According to hybrid DFT (HSE06), a hydrogen–sulfur defect pair ($\mathrm{H_{i}}$–$\mathrm{S_{O}}$) in monoclinic hafnium oxide (P2$_1$/c, no. 14) (on the O site with 3 Hf neighbours at a mean 2.08 Å, net spin 0 μB at charge +3 and 1 μB at charge +2) (remark: it has rearranged away from the named sites; one charge is never the lowest (negative U); such barriers missed their lab check, and real ones can be far lower) has a Marcus-theory energy barrier to electron capture, initial charge +3 of 0.11 eV. At the HISS level, a lithium dopant on an aluminum site (LiAl) in aluminum nitride (AlN) (net spin 1 μB at charge -1 and 0 μB at charge -2) (remark: such barriers missed their lab check, and real ones can be far lower) shows a hole capture barrier from Marcus theory (initial charge state -2) of 0.42 eV. According to HISS, Au on Si's site next to interstitial Na in diamond cubic Si (Fd-3m) (net spin 0 μB at charge 0 and 1 μB at charge -1, in a metastable form at charge 0) (remark: the spin is unsure; a lower electronic state was found; other motions may carry the capture; the carrier changes its orbital on the way; such barriers missed their lab check, and real ones can be far lower) has a hole capture barrier from Marcus theory (initial charge state -1) of 0.61 eV.